Computed values

[harmonic transition-state theory on r2SCAN+rVV10//rev-vdW-DF2] reaction HCl* + O* → OH* + Cl* on Al/Cu-terminated θ-CuAl2(101) (remark: the same calculation in rev-vdW-DF2 missed its lab check on barriers): lg(kf/s⁻¹) at 200 °C, site-normalised, unit coverages = 11.1, lg(kf/s⁻¹) at 300 °C, site-normalised, unit coverages = 11.2, lg(kf/s⁻¹) at 400 °C, site-normalised, unit coverages = 11.2, log10 of the reverse rate coefficient in s⁻¹ per surface site at 300 °C, for unit coverages of the reacting species = 2.9
[r2SCAN+rVV10//rev-vdW-DF2] the reaction CH3CH2I* → CH2CH2I* + H* on Rh(111) precovered with 6.0 Cl per nm², 1.01 nm² cell (remark: not checked against measurements; the slab's lower magnetic state isn't used): reaction energy relative to isolated adsorbed species, without coadsorbate interactions = 0.56 eV
[r2SCAN meta-GGA] Pt2Si (diplatinum silicide) (I4/mmm), freestanding [110]-oriented nanowire, 0.65 nm in diameter,, wire stoichiometry Pt8Si4, 12 atoms in the 1D unit cell (remark: partly reconstructed from the ideal cut): mean change in bond length after relaxation, relative to the as-cut structure = -0.2 %, greatest width of the nanowire between atomic centres = 4.5 angstrom
[HSE06-D3(BJ)//r2SCAN+rVV10] fluorinated bixbyite Y2O3(111), with 3.1 F per nm², reaction Y* + 3 F* + CH3OH(g) → Y vacancy + YF2(OCH3)(g) + HF(g) at a top Y atom (originally bonded to 3 O and 3 F), 1.94 nm² cell (remark: r2SCAN+rVV10 missed its lab check on which materials etch): total reaction energy per atom removed = 9.06 eV
[RPBE//r2SCAN+rVV10] Br-substituted AlN(0001) (9.0 NH2 replaced per nm², top Al initially 75% NH2-capped and 25% NH3-capped), reaction NH2(surface) + HBr(g) → Br(surface) + NH3(g), cell area 1.00 nm² (remark: not checked against measurements; a rebuilt layer, which a real surface needn't reach; the polar slab has an unscreened field): average reaction energy from 6.0 per nm² to this coverage = -0.21 eV
[PBEsol ΔSCF on r2SCAN geometries] alpha-aluminium oxide, gallium at the aluminum position adjacent to lanthanum at the aluminum position (Ga_{Al}–La_{Al}), charge 0, atom: O with 3 Al at 1.83 to 1.94 Å and 1 La at 2.49 Å, 2.5 Å from the defect (remark: such values missed their lab check): O 1s BE shift vs. pristine crystal = -0.59 eV
[r2SCAN-D4/SMD//B3LYP-D4] neutral aqueous hydrolysis of Ge(SiH3)(OH)2–SiH3 (a cluster mimicking SiGe) at the Ge–Si bond, without additional explicit water molecules, etchant 1 mol L⁻¹, direct path (no adduct) (remark: this method missed its lab check; the change with temperature is unreliable; ωB97M-V's barriers for Ge and SiGe are far above those from measured etch rates): log10(k_Eyring/s⁻¹) per bond at 80 °C in pure water = -13.6, log10(k_Eyring/s⁻¹) per bond at 160 °C in pure water = -9.5
[LAK on r2SCAN geometries] amorphous oxide of Ga and Zn in the atomic ratio 1:1, O atom (bonded to 1 Ga and 3 Zn at 1.94 to 2.15 Å), non-defective cell, melt-quench realization 8 (remark: such values missed their lab check; a learned potential made the glass): ¹⁷O quadrupole coupling constant (C_Q) = 2.30 MHz
[DD-PBE0 on HSE06 geometries] 3C-carborundum, cobalt at the silicon position (Co_{Si}), 3C polytype, charge -2, spin 3/2, about Td symmetry, nucleus: C with 4 Si at 1.87 to 1.90 Å, 4.77 Å from the atom with the most spin, mean of 12 alike: isotropic ¹³C hyperfine coupling constant = 3.67 MHz, dipolar part of the ¹³C hyperfine interaction, (A∥ − A_iso)/2 = 0.41 MHz, integrated spin magnetization in the atom's Voronoi volume = 0.009 electrons
[r2SCAN meta-GGA] L1₂ Al3Sc Σ3 (112)[1-10] symmetric tilt grain boundary with W replacing Al, solute coverage 0.61 atoms/nm²: shortest W–Al interatomic distance = 2.62 angstrom, shortest W–Sc interatomic distance = 3.02 angstrom, Bader charge qB of the W impurity = -2.60 e, GB expansion along the plane normal, referenced to the clean GB = 0.02 angstrom
[r2SCAN with a full core hole] amorphous In-Ga oxide (In:Ga = 1:2), mean spectrum of 8 random O atoms, defect-free, quenched sample 6, 1 eV broadening, energy scale calibrated to ZnO's measured peak (remark: not checked against measurements; a learned potential made the glass): O K-edge absorption cross section at the 1st of 2 peaks = 1.12 Mb, maximum cross-section σ_max of O K-edge absorption peak 2 of 2 = 0.77 Mb
[harmonic transition-state theory on RPBE//rev-vdW-DF2] H loss from adsorbed Mo(NH3)(PF3)5 to give Mo(NH2)(PF3)5* and H* on β-Mo2N(001) with Mo/N termination: 200 °C forward rate constant, log10(k/s⁻¹) = 3.8, 300 °C forward rate constant, log10(k/s⁻¹) = 5.3, 400 °C forward rate constant, log10(k/s⁻¹) = 6.3, log10 of the reverse rate coefficient in s⁻¹ per surface site at 300 °C, for unit coverages of the reacting species = 1.3